We ran r2SCAN meta-GGA on tetragonal lithium lanthanum aluminum selenide (Li2LaAlSe4) (I-42m) and found that its crystal density is 4.48 g/cc, its ΔE vs. competing phases is 33 meV atom⁻¹ and its atomization energy per atom is 4.20 eV per atom.

We ran r2SCAN meta-GGA on Ti3Ta4 (P6/mmm) and found that its crystal density is 11.62 g/cc, its ΔE vs. competing phases is 159 meV atom⁻¹, its atomization energy per atom is 6.40 eV per atom and its DOS at EF is 1.08 per eV per atom.

We ran r2SCAN meta-GGA on cubic scandium zirconium nitride (Sc6Zr2N7) (Fm-3m) and found that its crystal density is 4.93 g/cc, its ΔE vs. competing phases is 25 meV atom⁻¹, its atomization energy per atom is 6.61 eV per atom and its DOS at EF is 0.24 per eV per atom.

When rhombohedral potassium palladium germanide (K2Pd2Ge) (R-3m) is calculated with r2SCAN meta-GGA, the crystal density is 3.58 g/cc, the ΔE vs. competing phases is 11 meV atom⁻¹, the atomization energy per atom is 3.06 eV per atom and the DOS at EF is 0.52 per eV per atom.

We ran r2SCAN meta-GGA on rhombohedral ytterbium osmium platinum antimonide (YbOs3PtSb12) (R-3) and found that its crystal density is 9.67 g/cc, its ΔE vs. competing phases is -5 meV atom⁻¹ and its atomization energy per atom is 3.97 eV per atom.

When tetragonal Ti-Nb-Mn-Co compound TiNbMn2Co4 (P4/mmm) is calculated with r2SCAN meta-GGA, the crystal density is 7.82 g/cc, the ΔE vs. competing phases is 7 meV atom⁻¹, the atomization energy per atom is 4.86 eV per atom and the DOS at EF is 0.47 per eV per atom.

When SnGeS2 (Pmn21) is calculated with rev-vdW-DF2, the crystal density is 4.67 g/cc and the ΔE vs. competing phases is 8 meV atom⁻¹.

We ran DFT (PBEsol) on monoclinic Ba-Ag compound BaAg9 (C2/m) and found that its crystal density is 8.60 g/cc, its ΔE vs. competing phases is 80 meV atom⁻¹ and its DOS at EF is 0.27 per eV per atom.

We ran r2SCAN+rVV10 on rhombohedral lanthanum lutetium telluride (LaLuTe2) (R-3m) and found that its crystal density is 7.79 g/cc, its ΔE vs. competing phases is 16 meV atom⁻¹, its atomization energy per atom is 5.00 eV per atom and its DOS at EF is 0.53 per eV per atom.

When Hf2Te3 (P63/mmc) is calculated with rev-vdW-DF2, the crystal density is 9.15 g/cc, the ΔE vs. competing phases is 88 meV atom⁻¹ and the DOS at EF is 1.00 per eV per atom.

When GaO (I4/mmm) is calculated with r2SCAN meta-GGA, the crystal density is 5.22 g/cc and the ΔE vs. competing phases is 85 meV atom⁻¹.

When tetragonal Co5Si2B (I4/mcm) is calculated with r2SCAN meta-GGA, the crystal density is 7.58 g/cc, the ΔE vs. competing phases is 28 meV atom⁻¹, the atomization energy per atom is 5.16 eV per atom and the DOS at EF is 0.45 per eV per atom.

When cubic sodium indium gallium fluoride (NaIn2GaF6) (Fm-3m) is calculated with r2SCAN meta-GGA, the crystal density is 4.90 g/cc and the atomization energy per atom is 3.88 eV per atom.

We ran r2SCAN+rVV10 on InGeSe3 (R-3) and found that its crystal density is 5.52 g/cc, its ΔE vs. competing phases is -44 meV atom⁻¹ and its atomization energy per atom is 3.48 eV per atom.

We ran r2SCAN+rVV10 on LiSrCa4BiS2F10 (I4mm) and found that its crystal density is 4.13 g/cc and its atomization energy per atom is 5.11 eV per atom.

We ran r2SCAN meta-GGA on tetragonal Ni-Pd compound Ni3Pd5 (P4/mmm) and found that its crystal density is 10.92 g/cc, its ΔE vs. competing phases is 18 meV atom⁻¹, its atomization energy per atom is 4.29 eV per atom and its DOS at EF is 0.99 per eV per atom.